Computed values

We ran r²SCAN+U+rVV10 on Bi2CuCoO6 (space group P1) and found that its magnetic moment is 0.00 μB/atom. We ran r²SCAN+U on tetragonal spinel MnO4V2 (space group I4_1/a, #88) and found that its magnetic moment is 0.14 μB/atom. In the lab, MnO4V2 (spinel, Fd-3m) shows a saturation moment per atom of 0.3 μB (4.2 K). When orthorhombic FeN6P3 (space group Ibam, #72) is calculated with r²SCAN+rVV10, the magnetic moment is 0.10 μB/atom. We ran DFT (PBEsol) on rhombohedral Co2CuY (space group R-3m, #166) and found that its magnetic moment is 0.50 μB/atom. We ran r2SCAN meta-GGA on tetragonal RhV8 (space group I4/mmm, #139) (remark: the magnetic order is undecided) and found that its magnetic moment is 0.05 μB/atom. When tetragonal BaS2Se (space group P-42_1m, #113) is calculated with r²SCAN+rVV10, the magnetic moment is 0.00 μB/atom. We ran r2SCAN meta-GGA on tetragonal CCoLa (space group P4_2/mmc, #131) and found that its magnetic moment is 0.00 μB/atom. When orthorhombic Ca2MnO9Tc3 (space group Pnma, #62) is calculated with HSE06 hybrid DFT, the magnetic moment is 0.00 μB/atom.